First-principles data

formula	space group	theory	result
ordered Ga₀.₅Al₀.₅P	Cm	DFT-PBE	lattice constant a 14.44 Å; lattice constant b 3.885 Å; lattice constant c 6.724 Å; β of the conventional cell 117.7 °
KCo₂SbAs	I4mm	DFT-PBEsol	lattice constant a 3.791 Å; lattice constant c 14.28 Å; density 5.725 g/cm³; mean distance to the nearest neighbour 2.523 Å; shortest distance between two atoms 2.276 Å